Computed values

According to r2SCAN, VNb2Ba3O9 in P-3m1, No. 164 has a modulus of elasticity in shear of 98 GPa and a Young's modulus of elasticity of 241 GPa.
At the r2SCAN level, La5Te4 in I4/m, No. 87 shows an average volume per atom of 36.7 A^3/atom.
According to revTPSS, Ti3Re2AgCd in Cmmm has a mass density of 10.97 g/cm³ and a DOS(EF) of 0.47 per eV per atom.
At the HSE06+D3 level, Sn19Ga2Sr19O40 in C2, No. 5 shows a net spin moment of 0.00 Bohr magnetons per atom.
At the r2SCAN level, CdCsP in Cmcm, No. 63 shows a net spin moment of 0.00 Bohr magnetons per atom.
At the r2SCAN level, Al5Be2Si2As9 in C2, No. 5 shows an average volume per atom of 21.1 A^3/atom.
According to PBEsol, Ga2SiTe in P-4m2, No. 115 has an E_f of -0.10 eV atom⁻¹.
At the r2SCAN+rVV10 level, the (120) GeTa4Te4 surface in Pbam, No. 55 shows a surface energy per unit area of 0.18 J/m2.